DFT results

Formula	System	Theory	Remark	Result
a parallel bilayer of MoS2 sliding from AbA BcB to AbA CaC stacking	at -4% biaxial strain, sites lettered from the bottom, anions in capitals	r2SCAN+rVV10	not checked against measurements	a (fixed at the monolayer value for the given strain) 3.044 Å; change in the electrostatic potential offset (upper vacuum plateau minus lower) 82.8 mV; switchable P_2D (half the absolute change in vertical dipole per area) 0.366 pC/m; binding energy between the layers 22.57 meV/Å^2; sliding energy barrier 12.14 meV per unit cell; barrier height per unit area along the sliding path 1.512 meV/Å^2
5-layer stack of BN in Ab Ca Ac Ca Ac stacking	stacking written from the bottom layer up, anion sites capitalized	r2SCAN+rVV10	-	a (constrained to the monolayer lattice constant aML) 2.498 Å
a parallel bilayer of WSe2 sliding from AbA BcB to AbA CaC stacking	at -2% biaxial strain, sites lettered from the bottom, anions in capitals	r2SCAN+rVV10	not checked against measurements	a (fixed at the monolayer value for the given strain) 3.237 Å; change in the electrostatic potential offset (upper vacuum plateau minus lower) 81.1 mV; switchable P_2D (half the absolute change in vertical dipole per area) 0.359 pC/m; binding energy between the layers 21.83 meV/Å^2; sliding energy barrier 13.20 meV per unit cell; barrier height per unit area along the sliding path 1.454 meV/Å^2